DFT results

r2SCAN run on As1 Ge2 Ni8 (space group Immm, #71) finished: abs(C_Q) for As = 28.1 MHz, highest-frequency As NQR line = 14.1 MHz
r²SCAN+rVV10 run on C20H28Ag2N4O10S2 (space group P-1, #2) finished: m_e* = 2.80 m_0
r2SCAN run on Na15 Sn4 (space group I-43d, #220), 119Sn Mössbauer resonance finished: isomeric shift of Sn referred to CaSnO3 or SnO2 = 2.03 mm/s, ΔE_Q(Sn) = -0.07 mm/s
r²SCAN+rVV10 run on Rb1 Tb1 Te3 Zn1 (space group Cmcm, #63) finished: abs(C_Q) for Zn = 8.05 MHz, highest-frequency Zn NQR line = 2.28 MHz
r2SCAN run on Cu1 Hf1 Zn4 (space group P4/mmm, #123) finished: free-carrier plasma energy without interband screening = 6.18 eV, minimum unscreened ħω_p over polarizations = 4.63 eV, lowest plasmon frequency = 14.75 eV, localized surface plasmon resonance quality factor −ε_1/ε_2 at 633 nm = 0.38, solar absorptivity of the opaque material = 34 %, visible light transmittance of a 10 nm film = 27 %
r²SCAN+rVV10 shifted to the HSE06 gap run on La1 S6 Tl3 Y2 (space group C2/m, #12) finished: calculated E_onset − E_g = 0.87 eV, direct optical absorption onset E_onset at 10 μm⁻¹ = 3.68 eV, linear absorption coefficient (direct transitions, 589 nm) = 0.00 per μm, theoretical maximum power conversion efficiency of a 0.5 μm thick solar cell from direct absorption = 2.7 %
r2SCAN run on Au2 Ca1 Zn4 (space group P42/mnm, #136) finished: DOS at the Fermi level (SOC included) = 0.30 per eV per atom
r2SCAN run on Co1 La1 Sn3 (space group Cmmm, #65) finished: 5d orbital population per La atom (occupied states) = 2.2, occupied La 5d band center relative to the Fermi level = -2.23 eV, 4f orbital population per La atom (occupied states) = 0.2, occupied La 4f band center relative to the Fermi level = -1.54 eV, 3d orbital population per Co atom (occupied states) = 8.0, occupied Co 3d band center relative to the Fermi level = -1.61 eV